BaSrTi2O6 (Pm), +1.6% biaxial strain in the (100) plane / DFT-PBEsol (remark: doubtful) / minimum first-shell coordination distance d_min of Sr 2.678 Å / first-shell Sr bond distance (max.) 2.875 Å
Sr3Zr2NbO9 (P-3m1) / DFT-PBE (remark: doubtful: the cells may differ in a second way, such as a distortion that only some of them made, so their differences needn't come from the stated change) / minimum first-shell coordination distance d_min of Sr 2.918 Å